First-principles data

Calculations on hexagonal Mg3BN3 [P63/mmc] with a calculation of effective masses (r2SCAN on HSE06's structure, without spin-orbit coupling) yield an average effective mass of holes of 3.25 m_e, an electron density-of-states effective mass of 0.36 m_e, an effective electron mass m_n* in the direction of lowest mass of 0.31 m_e, a m*_e along the heaviest axis of 0.50 m_e, a splitting between the lowest and next conduction bands at the conduction band minimum of 0.55 eV and a hole density-of-states effective mass of 6.71 m_e.